DFT results

## AlS (space group R-3m, rhombohedral)
r2SCAN+rVV10 results
gap slope with pressure: -176 meV/GPa
calculated gap slope with log volume: 5.09 eV
calculated least direct gap slope with log volume: 0.97 eV
hydrostatic bulk modulus: 29.0 GPa

## GeNiSr (space group C2/m, monoclinic)
DFT-r2SCAN results
reflectance (450 nm): 37 %
reflectance (550 nm): 42 %
reflectance (633 nm): 48 %
reflectance (650 nm): 49 %

## AlGaSc (space group Immm, orthorhombic)
DFT-r2SCAN results
colour CIELAB (L*): 76
colour CIELAB (a*): 6
colour CIELAB (b*): -3
colour CIELAB (C*): 7

## Bi2SeTeY4 (space group P2/m, monoclinic)
r2SCAN+rVV10 results
unscreened plasma energy of free electrons: 3.86 eV
lowest plasmon: 15.50 eV
sunlight absorbed by an opaque piece: 60 %
daylight through a 10 nm film: 47 %
width of hyperbolic range: 0.00 eV
mean interband ε2 from 800 to 2500 nm: 5.6

## Ca2Ga3NiPt4 (space group P-4m2, tetragonal)
DFT-r2SCAN results
volume: 18.0 Å³ per atom

## F6NiPdZn (space group P-31c, trigonal)
r2SCAN+U shifted to the HSE06 gap results
onset of direct absorption at 1 per μm: 4.29 eV
calculated onset above band gap: 0.60 eV
onset of direct absorption at 10 per μm: 5.23 eV
direct absorption at 589 nm: 0.00 per μm
efficiency of an ideal solar cell 0.5 μm thick by direct absorption: 0.0 %

## FrF3 (space group P212121)
DFT-r2SCAN results
nearest neighbours (F–F): 1.71 Å
nearest neighbours (Fr–F): 3.05 Å

## Ba5InZn2 (space group I4/mcm, tetragonal)
DFT-r2SCAN results
shear modulus: 8.0 GPa
Young's modulus: 20.9 GPa
Poisson ratio: 0.31
density: 4.53 g/cm³
hydrostatic bulk modulus: 17.8 GPa
universal anisotropy index: 0.50